BeGa₂Se₄ [I4̄2m] by DFT (r2SCAN) -> density 4.90 g/cm³, energy above competing phases -10 meV/atom, cohesive energy 3.58 eV/atom
LiSbO3 [R3c] by DFT (r2SCAN) -> energy of formation -1.8 eV per atom
BaCsP [P4/nmm] by r²SCAN+rVV10 -> energy above competing phases 49 meV/atom
1T-platinum disulphide [P3̄m1] by r²SCAN+rVV10 -> net moment 0.0 μB per atom